Simulation summary

| Formula | Symmetry | System | Functional | Remark | Mean transverse strain ε_trans [%] |
|---|---|---|---|---|---|
| SrIn2P2 | P63/mmc | -1.5% axial strain in the [0001] direction | DFT (PBEsol) | - | 0.352 |
| WMoS2Se2 | P3m1 | -1% axial strain in the [11-20] direction | PBE+D3(BJ) | - | 0.171 |
| Ni2Ge | P63/mmc | +3% axial strain in the [0001] direction | DFT (PBEsol) | - | -0.635 |
| L10 TiGa | - | -1.2% axial strain in the [001] direction | DFT (PBE) | - | 0.404 |
| FeAu7 | I4/mmm | +2% uniaxial strain along [110] | DFT (PBEsol) | - | -0.900 |
| 18R-ZnS | R3m | +0.5% axial strain in the [0001] direction | DFT (PBEsol) | - | -0.124 |
| CdZn3Te4 | P3m1 | +1% uniaxial strain along [0001] | DFT (PBE) | - | -0.231 |
| BiVS4 | P-6m2 | +2.4% uniaxial strain along [1-100] | PBE+D3(BJ) | - | -1.077 |
| Ga2NP | P3m1 | -0.75% axial strain in the [11-20] direction | DFT (PBE) | - | 0.188 |
| SnBi2Te4 | I-4m2 | +1% axial strain in the [001] direction | DFT (PBE) | - | -0.033 |
| YScIn2Al2N6 | P3m1 | +0.5% axial strain in the [0001] direction | DFT (PBEsol) | - | -0.098 |
| MgMnGe | P4/nmm | -2.25% axial strain in the [001] direction | DFT (PBE) | - | 0.527 |
| LaIr3Ge2 | P6/mmm | -1.5% uniaxial strain along [1-100] | DFT (PBEsol) | - | 0.358 |
| MgCdTe2 | P-4m2 | +2.4% uniaxial strain along [001] | DFT (PBEsol) | - | -0.943 |
| Ti3Nb3Al2C4 | P3m1 | -2% axial strain in the [11-20] direction | DFT (PBEsol) | - | 0.475 |
| h-MgO | P63/mmc | +2.25% uniaxial strain along [0001] | DFT (PBE) | - | -0.547 |
| LaIrGe | I41md | +1.6% uniaxial strain along [001] | r2SCAN meta-GGA | - | -0.723 |
| HfZrN2 | P-6m2 | -0.8% axial strain in the [1-100] direction | DFT (PBEsol) | - | 0.173 |
| Li2NbBiO6 | R3 | +1% uniaxial strain along [0001] | DFT-LDA | - | -0.096 |
| Cu2InAlO4 | R-3m | +2% axial strain in the [0001] direction | DFT (PBEsol) | doubtful | -0.726 |
| In3GaTe4 | I422 | -1.6% axial strain in the [001] direction | DFT (PBEsol) | - | 0.477 |
| BaGa2H2 | P-3m1 | -1.5% axial strain in the [0001] direction | r2SCAN meta-GGA | - | 0.226 |
| TaVO5 | P21/m | -1% axial strain in the [100] direction | r2SCAN meta-GGA | - | 0.194 |
| Si2CGe | R3m | -0.75% axial strain in the [11-20] direction | DFT (PBE) | - | 0.070 |